Calculated properties

formula	method	largest normal-mode wavenumber at the simulation cell's Brillouin-zone center [1/cm]
MgO	MACE-MPA-0 (machine-learned potential)	502.9